Calculated properties

Within r2SCAN, orthorhombic CsFKO3P (space group Pnma) is found to have a mixing enthalpy with respect to Pnma K2PO3F and Pnma Cs2PO3F of 9.859 meV per atom.